First-principles data

compound & symmetry & case & functional & remark & result \\
\hline
tetragonal BaGeAs2 & I-42d, tetragonal & - & r²SCAN & - & ρ 5.24 g/cm3; E_compound − E_competing phases 42 meV atom⁻¹; atomisation energy per atom 3.63 eV atom⁻¹ \\
cubic LaIrTe & F-43m, cubic & - & r²SCAN & - & ρ 9.83 g/cm3; E_compound − E_competing phases 346 meV atom⁻¹; atomisation energy per atom 5.40 eV atom⁻¹ \\
cubic BeAl2Se4 & Fd-3m, cubic & (111) surface & r²SCAN & may be polar & surface energy σ 0.9 J/m^2 \\
Cu2Ta4O11 & C2/c & - & r2SCAN+U & - & elastic modulus (E) 134 GPa \\
B5CN4 & I-4 & - & r²SCAN & - & mean atomic volume 6 Å3/atom \\
monoclinic YAlTe2Cl2 & P2/c, monoclinic & - & r2SCAN with the gap of HSE06, with independent particles & - & optical constant k of the film at 193 nm 1.76; 193 nm refractive index (RI) of the film 2.34 \\
orthorhombic Er15Ga2Si14 & Imm2, orthorhombic & - & r2SCAN+rVV10, from the Fermi surface & - & mean plasma frequency 3.33 eV \\
zircon-type yttrium arsenate & - & - & G0W0 from r2SCAN, before the exciton & - & calculated E_g (G0W0, no excitonic correction) 7.19 eV \\